formula, symmetry, case, functional, remark, result
amorphous InGaZnO₄, -, "24 Zn atoms, pristine structure from quench run 8", r²SCAN with semicore states, such values missed their lab check; a learned potential made the glass, overall mean magnitude of the ⁶⁷Zn NMR quadrupolar coupling C_Q 25.0 MHz; mean absolute value of C_Q (e²qQ/h) for ⁶⁷Zn in the 19 ZnO4 polyhedra 23.8 MHz; mean absolute value of C_Q (e²qQ/h) for ⁶⁷Zn in the 4 ZnO5 polyhedra 22.6 MHz
amorphous In-Ga oxide (In:Ga = 1:2), -, "O atom (bonded to 1 In and 2 Ga; 2.54 Å from the defect) at an O vacancy holding two H (charge +2; as one H on metal and a hydroxyl; the missing O was bonded to 1 In and 2 Ga; nearest metals Ga at 1.8 Å, In at 2.1 Å, Ga at 2.2 Å, In at 3.3 Å and Ga at 3.6 Å)", r2SCAN, "not checked against measurements; a learned potential made the glass; the structure isn't a minimum in HSE06; without the cell's charged background, about 0.2 eV higher per unit of positive charge; with the core hole its sign may differ", initial-state O 1s core-level binding energy shift relative to the O average in the defect-free film 0.14 eV; change in the atom's initial-state O 1s binding energy on introducing the defect 0.35 eV
NiBi3, Pnma, "r2SCAN structure, axes b < a < c", LAK + Boltzmann transport with a constant mean free path, "the same calculation in r2SCAN missed its lab check; without dispersion, so weakly bound layers or chains may lie too far apart; a component's sign depends on the scattering that is assumed; so anisotropic that a polycrystal's value can lie far from the mean", weak-field ordinary Hall coefficient at 295 K with the magnetic field along the a axis 2.89 ×10⁻¹⁰ m³/C; ordinary low-field Hall coefficient RH for B ∥ b at 295 K (negative for electrons) 3.97 ×10⁻¹⁰ m³/C; low-field ordinary Hall coefficient RH at 295 K for B ∥ c 5.08 ×10⁻¹⁰ m³/C; orientationally averaged weak-field ordinary Hall coefficient at 295 K 3.98 ×10⁻¹⁰ m³/C
gaseous CoOI2, -, name: diiodooxocobalt, PBE0-D3(BJ)//ωB97X-D3(BJ), "not checked against measurements; a ground state's spin is unsure; an electronic state is unsure; not a one-electron transition, so may not be a spectrum's first strong band; probably a little low, as the bonds to iodine come out too short", electron affinity (vertical) 3.42 eV